crystal & system & functional & remark & mixing enthalpy ΔH_mix with respect to HfSeTe and HfSTe in the same 2D structure [meV per atom] \\
\hline
Hf4SeS3Te4 & two-dimensional crystal & GGA-PBE & doubtful: the cell and its end members may not have kept one structure & -0.908 \\